Relaxed structures from a DFT study of Ga on Al's site next to N on O's site in Al2O3 (R-3c)

They can include metastable forms, forms that only their symmetry keeps from distorting, and reference structures, such as a clean host or a free molecule. Many lattices were held, and may come from another functional. Learned potentials proposed many of the starting structures, and made any amorphous part.

A supercell with the defect (75 Al, 1 Ga, 1 N and 113 O atoms, charge +2, net moment 1 μB), relaxed in HSE06:
190
Lattice="4.7596 10.9917 -4.3321 7.1393 -9.6178 -4.3321 -11.8989 -1.374 -4.3321" pbc="T T T"
Al 0.01 -0.001 -11.071
Al 0.012 -2.745 -10.568
Al -2.385 1.378 -10.575
Al 2.391 1.371 -10.568
O -3.108 -5.377 -9.757
O -0.925 -4.112 -9.766
O -3.103 -2.852 -9.777
O -0.728 -1.266 -9.757
O -3.297 -0.007 -9.755
O -0.731 1.248 -9.755
O -0.922 4.114 -9.757
O 1.653 -2.852 -9.743
O 4.041 -1.26 -9.729
O 1.457 -0.011 -9.746
O 6.246 0.001 -9.743
O 4.043 1.256 -9.731
O 1.651 2.848 -9.741
O -3.114 2.854 -9.749
O -3.097 5.376 -9.743
Al -4.759 -5.487 -8.906
Al -0.002 -5.493 -8.908
Al -2.382 -1.379 -8.911
Al 2.385 -1.375 -8.894
Al 7.127 -1.383 -8.909
Al -4.755 2.738 -8.896
Al -0.006 2.744 -8.919
Al 4.77 2.74 -8.898
Al -2.366 6.852 -8.887
Al -4.748 -8.229 -8.403
Al -2.386 -4.13 -8.434
Al 2.381 -4.129 -8.414
Al -4.771 -0.008 -8.413
Al -0.001 -0.005 -8.425
Al 4.754 -0.004 -8.406
Al -2.383 4.123 -8.426
Al 2.383 4.105 -8.424
Al -4.721 8.261 -8.356
Al 9.393 -0.005 -8.318
O 10.467 -1.337 -7.656
O -3.83 -9.617 -7.577
O -6.405 -8.375 -7.573
O -1.641 -8.353 -7.574
O -4.028 -6.755 -7.582
O 0.738 -6.76 -7.574
O -6.22 -5.5 -7.583
O -1.456 -5.502 -7.593
O 3.306 -5.498 -7.57
O -4.034 -4.235 -7.592
O 0.728 -4.236 -7.578
O 5.491 -4.229 -7.579
O -6.424 -2.641 -7.572
O -1.662 -2.642 -7.594
O 3.095 -2.643 -7.562
O 7.878 -2.616 -7.602
O -3.844 -1.38 -7.585
O 0.91 -1.378 -7.56
O 5.674 -1.382 -7.577
O -6.423 -0.118 -7.571
O -1.649 -0.116 -7.569
O 3.098 -0.12 -7.565
O 7.809 -0.107 -7.56
O 10.281 1.438 -7.635
O -4.037 1.479 -7.583
O 0.724 1.472 -7.567
O 5.481 1.476 -7.565
O -6.214 2.738 -7.571
O 3.303 2.74 -7.573
O 8.077 2.72 -7.587
O -1.46 2.754 -7.603
O -4.03 4.006 -7.576
O 0.728 4.01 -7.585
O 5.497 3.987 -7.576
O -6.403 5.587 -7.565
O -1.655 5.606 -7.579
O 3.105 5.59 -7.579
O -3.828 6.87 -7.556
O 0.902 6.864 -7.581
O -6.412 8.128 -7.62
O -1.647 8.133 -7.569
O -4.014 9.741 -7.55
Al -0.016 -2.765 -6.766
Al 9.523 -2.745 -6.753
Al -2.396 1.391 -6.764
Al -7.127 -6.878 -6.737
Al -2.379 -6.871 -6.739
Al 2.384 -6.871 -6.729
Al -4.769 -2.762 -6.745
Al 4.757 -2.752 -6.735
Al -7.138 1.376 -6.727
Al 2.382 1.377 -6.745
Al 7.114 1.386 -6.71
Al -4.742 5.486 -6.721
Al -0.006 5.501 -6.745
Al 4.758 5.458 -6.734
Al -2.36 9.623 -6.722
Al 2.397 -9.622 -6.259
Al -4.767 -5.503 -6.264
Al 0.001 -5.525 -6.265
Al 4.748 -5.489 -6.251
Al -2.42 -1.387 -6.277
Al 4.753 2.733 -6.25
Al -9.503 2.758 -6.253
Al 0.007 2.795 -6.29
Al 7.161 6.824 -6.256
Al 2.388 6.854 -6.266
Al -7.113 -1.354 -6.243
Al 2.381 -1.404 -6.25
Al 7.119 -1.379 -6.245
Al -4.768 2.754 -6.249
Al -2.377 6.876 -6.246
O -0.98 1.479 -5.458
O 4.151 -9.782 -5.427
O 1.674 -8.15 -5.402
O 6.412 -8.091 -5.392
O -0.921 -6.884 -5.413
O 3.847 -6.879 -5.408
O -3.121 -5.627 -5.422
O 1.653 -5.619 -5.412
O 6.408 -5.594 -5.415
O -0.761 -4.054 -5.436
O -5.493 -4.017 -5.417
O 4.02 -4.01 -5.405
O -3.322 -2.761 -5.429
O 6.211 -2.75 -5.414
O -8.026 -2.733 -5.373
O 1.423 -2.741 -5.358
O -0.767 -1.557 -5.406
O -10.198 -1.455 -5.384
O -5.48 -1.484 -5.413
O 4.024 -1.496 -5.404
O -7.854 0.12 -5.402
O -3.097 0.114 -5.408
O 1.674 0.067 -5.364
O 6.403 0.107 -5.399
O -10.44 1.384 -5.414
O -5.673 1.375 -5.406
O 3.827 1.359 -5.401
O -7.86 2.64 -5.413
O 1.643 2.621 -5.412
O 6.407 2.628 -5.407
O -3.129 2.651 -5.407
O -5.489 4.24 -5.408
O 4.029 4.221 -5.41
O -0.729 4.252 -5.42
O -3.301 5.503 -5.403
O 1.462 5.501 -5.418
O 6.218 5.477 -5.405
O -0.72 6.767 -5.418
O 4.053 6.755 -5.424
O 6.496 8.312 -5.367
O 1.74 8.399 -5.411
Ga -0.085 0.057 -4.751
Al 4.768 -8.239 -4.56
Al -2.435 -4.155 -4.588
Al 2.376 -4.138 -4.565
Al -4.76 0.001 -4.577
Al 4.757 -0.017 -4.564
Al -2.378 4.136 -4.573
Al 2.375 4.122 -4.576
Al -9.486 0.034 -4.54
Al 4.862 8.143 -4.529
Al 2.386 -6.882 -4.086
Al -0.08 -2.912 -4.138
Al -4.775 -2.755 -4.101
Al 4.752 -2.755 -4.087
Al -7.122 1.378 -4.08
Al -2.407 1.415 -4.097
Al 2.408 1.381 -4.083
Al 0 5.51 -4.101
Al 4.764 5.459 -4.086
O 0.921 -4.183 -3.254
O -1.721 -2.91 -3.296
O -4.035 -1.263 -3.26
O -1.423 0.025 -3.255
O 0.931 4.146 -3.258
O 3.115 5.391 -3.255
O 3.119 -5.394 -3.246
O 3.088 -2.852 -3.229
O -6.203 0.001 -3.241
O 3.279 -0.019 -3.223
O -4.016 1.253 -3.227
O 0.764 1.288 -3.232
O -1.643 2.869 -3.247
O 3.112 2.866 -3.244
N 0.458 -1.611 -2.772
Al -2.4 -1.387 -2.503
Al -0.002 2.84 -2.406
Al 2.493 -1.387 -2.284
Al 0.124 0.246 -1.906
O -0.434 -1.518 -1.646
